First-principles data

glassy Al0.51Si0.49O0.891N0.569 by DFT (r2SCAN) (remark: a learned potential made the glass) => formation energy -2.209 eV/atom
glassy 68.1SiO2-25.5MgO-6.4Al2O3 (mol%) by DFT (r2SCAN) (remark: a learned potential made the glass) => formation energy -2.935 eV/atom